First-principles data

MgTiF6 (P-31c), +1.5% uniaxial strain along [0001] / PET-MAD-S 1.6 (machine-learned potential) / E_strain: 0.843 meV per atom / longitudinal stress in uniaxial tension (+) or compression (−): 1.498 GPa
Ba2LaSbO6 (R-3), -0.5% biaxial strain in the (0001) plane / PET-OMat-S (machine-learned potential) / E_strain: 0.474 meV per atom / mean biaxial stress (tension positive): -0.921 GPa
VW2 (P21/m) / PET-OMat-S (machine-learned potential) / frequency of the lowest Γ-point optical mode (negative values denote imaginary frequencies): 109.9 cm-1
ordered Mg0.625Hg0.375 (Cmmm) / MACE-MPA-0 (machine-learned potential) / Hill shear modulus: 13.97 GPa / Hill-averaged Young's modulus: 37.58 GPa / Poisson's ratio (Voigt–Reuss–Hill average): 0.345 / aggregate compressional wave velocity VP: 2.912 km/s / aggregate shear-wave velocity VS: 1.415 km/s / elastic-constant Debye temperature TD: 170.2 K
Mg2Pb2SnSe5 (I4/mmm), at 2 GPa / HSE06 / theoretical E_gap: 0.49 eV
HfSnS4 (P-3m1), on the lattice of HfTiS4 / TASK / theoretical lowest direct band-gap energy E_dir: 2.214 eV
Au2CuAlTe4 (Aem2), at 1 GPa / LDA / DOS within ~0.4 eV of EF: 0.518 states/eV per atom
HfTiS2Se2 (P-3m1), +1% biaxial strain in the (0001) plane / r2SCAN+rVV10 / theoretical E_gap: 0.00 eV
MnFe2PtNi2 (P4mm), +2% biaxial strain in the (001) plane, other dimensions held / r²SCAN (remark: doubtful) / DOS within ~0.4 eV of EF: 0.636 states/eV per atom / largest single-site spin moment (m_max): 3.799 Bohr magnetons
NiAs-type ScTe (P63/mmc) / r2SCAN+rVV10 / DOS within ~0.2 eV of EF: 0.754 states/eV per atom / mean Fermi speed: 3.076 10⁵ m/s / Hill shear modulus: 38.97 GPa / Hill-averaged Young's modulus: 98.47 GPa / C11: 100.4 GPa / C12: 37.28 GPa
Ga4SnSb2Te (Fmm2), +0.8% biaxial strain in the (001) plane / r²SCAN / E_strain: 0.803 meV per atom / mean biaxial stress (tension positive): 0.546 GPa
Sc6MgZnO2 (Fm-3m), +1.6% biaxial strain in the (110) plane / PBEsol / DOS within ~0.2 eV of EF: 0.491 states/eV per atom / E_strain: 5.847 meV per atom / mean biaxial stress (tension positive): 3.387 GPa
Rb2SrCdAs2 (P-4m2) / HSE06 / ΔHf: -0.70 eV atom⁻¹
RuRh4Si5 (Cmmm) / PET-OMat-S (machine-learned potential) (remark: without LO-TO splitting) / highest-frequency Γ mode without LO–TO splitting: 284 cm-1
MgPb2Zn3Te6 (Pmm2) / PET-OMat-S (machine-learned potential) / volume per atom: 36.0 A^3/atom
MgPb4SSe4 (I4/m), at 3 GPa / HSE06 / theoretical E_gap: 1.19 eV
ZnTaNi2 (P4/mmm) / PBEsol / ΔHf: -0.25 eV atom⁻¹
Zr6SnPb (Pm-3) / r²SCAN / calculated density: 8.003 g/cm3 / nearest-neighbor distance averaged over all atoms: 2.901 Å / lattice parameter along the a axis: 5.659 Å / average Zr-site bond length (14 nearest neighbors): 3.288 Å
Sc4MoIr3 (I4/mmm) / HSE06 (remark: doubtful) / volume per atom: 17.1 A^3/atom
La2Zn2SiGe (P-6m2) / r²SCAN / DOS within ~0.2 eV of EF: 0.618 states/eV per atom
Sc5BiSe4 (Immm) / r²SCAN / DOS within ~0.2 eV of EF: 0.562 states/eV per atom
NaBaVF6 (P312) / sX-LDA / largest single-site spin moment (m_max): 1.924 Bohr magnetons
LaSO (Cmce), -1.2% biaxial strain in the (010) plane / r²SCAN / E_strain: 3.102 meV per atom / mean biaxial stress (tension positive): -2.089 GPa
Fe2Mo (P63/mmc), -0.75% biaxial strain in the (11-20) plane / EAM (force field) / E_strain: 1.615 meV per atom / mean biaxial stress (tension positive): -2.641 GPa